When GeO6Sc2Zn in R-3 is calculated with DFT-PBEsol, the static εr is 17.0.